Mg2CdZnSe4 (I-42m, No. 121) (temperature: 300 K) was studied in r2SCAN+rVV10, where its frequency below which heat is carried in 100 nm grains (50%) equals 47 cm-1 and its frequency below which heat is carried in 100 nm grains (90%) equals 129 cm-1.